Task: estimate the r2SCAN result for ZrNbAg$_6$ (space group Amm2, no. 38).
Answer: E$_{form}$ 0.2 eV/atom

Task: estimate the LAK result for IrTl$_2$SbO$_8$ (space group Cmmm, no. 65) (remark: doubtful: it includes the strain energy of another functional's geometry).
Answer: E$_{form}$ -1.1 eV/atom

Task: estimate the MACE-MPA-0 (machine-learned potential) result for Cd$_2$InSbO$_6$ (space group R3, no. 146).
Answer: E$_{form}$ -1.5 eV/atom

Task: estimate the SCAN+rVV10 result for PuCl$_3$ (space group P6$_3$/m, no. 176) (remark: doubtful: it includes the strain energy of another functional's geometry).
Answer: E$_{form}$ -2.3 eV/atom
Experiment gives PuCl3 (P63/m) a formation enthalpy of -230.1 kcal/mol (298 K).

Q: What does PET-OMat-S (machine-learned potential) give for Pt$_2$Co$_3$Si$_4$ (space group P3m1, no. 156)?
A: The E$_{form}$ is -0.3 eV/atom.

Task: estimate the r2SCAN result for Pb3Zn2STe4 (space group R3m).
Answer: E$_{form}$ -0.4 eV/atom

Task: estimate the PET-OMAD-S (machine-learned potential) result for Pt$_2$Cu (space group Fd$\bar{3}$m, no. 227).
Answer: E$_{form}$ 0.3 eV/atom

Q: What does PBEsol give for TiNiCu2 (space group F-43m)?
A: The E$_{form}$ is -0.2 eV/atom.

Q: What does vdW-DF-C09 give for Y$_2$NBi (space group P4/nmm, no. 129) (remark: doubtful: it includes the strain energy of another functional's geometry)?
A: The E$_{form}$ is -1.6 eV/atom.

Q: What does rev-vdW-DF2 give for SnC$_2$O$_4$ (space group C2/c, no. 15)?
A: The E$_{form}$ is -1.3 eV/atom.

Task: estimate the WC result for Pb$_2$Sn$_3$O$_8$ (space group C2/m, no. 12) (remark: doubtful: it includes the strain energy of another functional's geometry).
Answer: E$_{form}$ -1.5 eV/atom

Q: What does r²SCAN+rVV10 give for TiNi$_5$ (space group Cmmm, no. 65)?
A: The E$_{form}$ is -0.3 eV/atom.

Q: What does SCAN+rVV10 give for Cr6SnSi (space group P3) (remark: doubtful: it includes the strain energy of another functional's geometry)?
A: The E$_{form}$ is 0.2 eV/atom.

Q: What does LAK give for Y$_2$HfIr$_3$ (space group P4/mmm, no. 123)?
A: The E$_{form}$ is -1.0 eV/atom.

Q: What does HSE06 give for CeCuHf$_2$N$_4$ (space group Cmcm, no. 63) (remark: doubtful: it includes the strain energy of another functional's geometry)?
A: The E$_{form}$ is -1.4 eV/atom.

Q: What does MACE-MPA-0 (machine-learned potential) give for CuTlTe$_2$ (space group P$\bar{4}$m2, no. 115)?
A: The E$_{form}$ is -0.2 eV/atom.
Experiment gives CuTlTe2 (phase not stated) a formation enthalpy of -72.6 kJ/mol, or -0.188 eV/atom (298 K, EMF).

Task: estimate the PET-OMAD-S (machine-learned potential) result for Sc$_6$GaSi (space group P$\bar{6}$m2, no. 187).
Answer: E$_{form}$ -0.4 eV/atom

Q: What does PET-OMat-S (machine-learned potential) give for TaMoCo5Ni (space group P4/mmm)?
A: The E$_{form}$ is -0.1 eV/atom.

Task: estimate the SevenNet-l3i5 (machine-learned potential) result for Ti$_2$FeIr (space group P4/mmm, no. 123).
Answer: E$_{form}$ -0.7 eV/atom

Task: estimate the r2SCAN result for Hg$_3$S$_2$Te (space group Cc, no. 9) (ordered variant in Cc) (remark: doubtful).
Answer: E$_{form}$ -0.2 eV/atom

Q: What does HSE06 give for In$_3$BAs$_2$Sb$_2$ (space group Pmm2, no. 25) (remark: doubtful: it includes the strain energy of another functional's geometry)?
A: The E$_{form}$ is 0.1 eV/atom.

Task: estimate the rSCAN result for Hf$_3$Ni$_4$Ge$_4$ (space group Immm, no. 71) (remark: doubtful: it includes the strain energy of another functional's geometry).
Answer: E$_{form}$ -0.7 eV/atom

Q: What does SCAN give for Ti$_2$FeCo (space group P4/mmm, no. 123) (remark: doubtful: it includes the strain energy of another functional's geometry)?
A: The E$_{form}$ is -0.4 eV/atom.

Task: estimate the SCAN+rVV10 result for Zr$_4$Te$_3$SeH$_4$I$_4$ (space group R3m, no. 160) (remark: doubtful: it includes the strain energy of another functional's geometry).
Answer: E$_{form}$ -1.1 eV/atom

Task: estimate the PBEsol result for TiNi$_2$Au (space group P4/mmm, no. 123).
Answer: E$_{form}$ -0.3 eV/atom

Q: What does PET-MAD-S 1.6 (machine-learned potential) give for Rb$_3$AsS$_4$ (space group I$\bar{4}$3m, no. 217)?
A: The E$_{form}$ is -1.0 eV/atom.

Q: What does r2SCAN give for Pd8AuGe2 (space group C2/m)?
A: The E$_{form}$ is -0.3 eV/atom.

Task: estimate the LDA result for Ta$_2$W$_3$Sn (space group Cmmm, no. 65) (remark: doubtful: it includes the strain energy of another functional's geometry).
Answer: E$_{form}$ 0.1 eV/atom

Task: estimate the r2SCAN result for LiNbO$_3$ (space group R3m, no. 160).
Answer: E$_{form}$ -2.7 eV/atom
As measured, LiNbO3 (hexagonal, R3c) has a formation enthalpy of -1365.2 kJ/mol, or -2.8299 eV/atom (298 K).

Task: estimate the HSE06 result for SnGeO$_4$ (space group I$\bar{4}$, no. 82).
Answer: E$_{form}$ -1.6 eV/atom

Task: estimate the PBEsol result for Fe$_2$Ru$_9$Cu (space group P4/mmm, no. 123).
Answer: E$_{form}$ 0.2 eV/atom

Task: estimate the r2SCAN result for MnCoPd$_2$Cu$_8$ (space group I4mm, no. 107).
Answer: E$_{form}$ 0.0 eV/atom